DFT results

| crystal | space group | system | functional | remark | result |
|---|---|---|---|---|---|
| Zr₃Ta₂AlC₂ | #156 | Zn on the Al site, 1 in 4 | r2SCAN | - | length of lattice vector a 3.199 Å; c 14.98 Å; average distance from the dopant site to its 12 nearest neighbors 3.069 Å; lattice volume change on a per-atom basis -0.011 % |
| Sr₂GeO₄ | #14 | Fe on the Ge site, 1 in 4 | r2SCAN | - | total magnetic moment per cell 3.998 Bohr magnetons; maximum local spin moment 3.100 Bohr magnetons |
| ilmenite-type CuVO₃ | #148 | P on the vanadium site, 1 in 8 | PBEsol | - | calculated maximum gap around the Fermi energy 0.524 eV; calculated energy separation between the highest filled and lowest empty states 0.524 eV |
| Ti₂Ni₃Cu | #164 | (11-20) slab, 8.3 Å film | PBEsol | - | vacuum work function 4.3 eV |
| Ru₅Pt₂ | #71 | (010) slab, 5.7 Å film | HSE06 | - | calculated VBM–CBM gap 0.0 eV |
| Ta₂Co₃Al₃ | #115 | Pt on the Co site (next to 4 Al, 4 Co and 4 Ta), 1 in 12 | HSE06 | doubtful: the cell isn't fully relaxed | substitution energy E_sub -1.0 eV |
| BaMgAg | Pnma | In substituting for Mg, 1 in 8 | HSE06 | - | D(E) averaged from about 0.4 eV below to about 0.4 eV above E_F 0.578 states/eV per atom |
| ZnN₂O₆ | #205 | neutral Zn-site vacancy, 36-atom cell, from the pure elements | PBEsol+D3(BJ) | doubtful: it includes the strain energy of another functional's geometry | formation energy E_f 5.2 eV |
| InBiS2 | C2/m | (010) surface, 9.3 Å film | PBEsol | - | D(E) averaged from about 0.2 eV below to about 0.2 eV above E_F 0.197 states/eV per atom |
| Ba₆Ni₅O₁₅ | #155 | Co on the Ni site (site 3 of 3), 1 in 5 | r2SCAN | - | total magnetic moment per cell 3.002 Bohr magnetons; maximum local spin moment 1.754 Bohr magnetons |
| TbHO₂ | #11 | - | PBEsol | - | atomic volume 11 Å³ per atom |
| MgH₂OCl₂ | #62 | (100) slab, 8.8 Å film | BLYP | doubtful: it includes the strain energy of another functional's geometry | E_surf 0.2 J/m2 |
| MgLaNO | #29 | - | r2SCAN | - | calculated minimum vertical band gap 1.858 eV |
| ordered Hg₀.₅Zn₀.₅Se | #31 | neutral Se self-interstitial, 32-atom cell | HLE17 | - | calculated maximum gap around the Fermi energy 0.522 eV; calculated energy separation between the highest filled and lowest empty states 0.522 eV |
| L21 VRu₂Ga | - | (110) slab, 8.4 Å film | r2SCAN | - | vacuum work function 4.7 eV |
| CaYS₂ | #166 | Pb on the Ca site, 1 in 7 | PBEsol | - | substitution energy E_sub 4.0 eV |
| In2AuCoSb2 | - | (11-20) film, about 9 Å thick (on the ordered crystal's own axes) | PBEsol | - | vacuum work function 4.5 eV |
| Hf4TaSe10 | P-3m1 | Bi substituting for Hf (site 1 of 2), 25% Bi | rVV10 | - | D(E) averaged from about 0.4 eV below to about 0.4 eV above E_F 0.346 states/eV per atom |
| Nb4W3Mo2 | P-3m1 | - | PBEsol | - | lowest q = 0 optical phonon frequency ν_opt (minus sign if imaginary) 109.2 cm^-1 |
| rhombohedral Ba₂BiTaO₆ | - | Mo on the Bi site, 1 in 4 | PBEsol | - | substitution energy E_sub -0.6 eV |
| KLaTi₂O₆ | #44 | neutral La-on-K antisite, 40-atom cell, from the pure elements | HSE06 | doubtful: it includes the strain energy of another functional's geometry | formation energy E_f -3.1 eV |
| La₄YIn₅ | #123 | (110) slab, 8.1 Å film | HSE06 | doubtful: the cell's symmetry or starting geometry may have kept it from a lower structure | D(E) averaged from about 0.2 eV below to about 0.2 eV above E_F 0.989 states/eV per atom |
| Ca₂CdBi₂ | #36 | - | MACE-MPA-0 (machine-learned potential) | - | ΔE_f -0.7 eV per atom |
| Ni₅Si | #59 | (001) slab, 9.8 Å film | WC | - | D(E) averaged from about 0.2 eV below to about 0.2 eV above E_F 1.257 states/eV per atom; spin polarization ratio near the Fermi energy -38.82 %; maximum local spin moment 0.353 Bohr magnetons |
| Mn₃CoNi₄Al₈ | #139 | - | rVV10 | - | v_t (polycrystal) 3.529 km s⁻¹; elastic-constant Debye temperature T_D 507.5 K |
| Hf₂Nb₂CN₃ | #123 | neutral Hf-on-Nb antisite, 32-atom cell | HSE06 | - | D(E) averaged from about 0.4 eV below to about 0.4 eV above E_F 0.327 states/eV per atom |
| CsKSiH₆ | #216 | (110) slab, 11.4 Å film | PBEsol | - | E_surf 0.2 J/m2 |
| FeNi₂S₄ | #141 | neutral Fe-on-S antisite, 28-atom cell | r2SCAN | doubtful | D(E) averaged from about 0.4 eV below to about 0.4 eV above E_F 0.387 states/eV per atom; spin polarization ratio near the Fermi energy -45.00 %; total magnetic moment per cell 9.889 Bohr magnetons; maximum local spin moment 3.328 Bohr magnetons |
| PtNi₄CuAl₆ | #99 | neutral Al-site vacancy (next to 6 Al, 2 Cu and 6 Ni), 24-atom cell | mBEEF | - | D(E) averaged from about 0.4 eV below to about 0.4 eV above E_F 0.423 states/eV per atom |
| Cd4HgSeTe4 | Cm | (010) surface, 9.1 Å film | r2SCAN | - | calculated VBM–CBM gap 1.6 eV |
| HfZrPd₂Cu₂Al₂ | #115 | Ga on the Al site (site 1 of 2), 1 in 8 | PBEsol | - | D(E) averaged from about 0.4 eV below to about 0.4 eV above E_F 0.410 states/eV per atom |
| Hf₃ZrC₂N₂ | #12 | (010) slab, 4.9 Å film | r²SCAN+SOC | - | D(E) averaged from about 0.2 eV below to about 0.2 eV above E_F 0.346 states/eV per atom |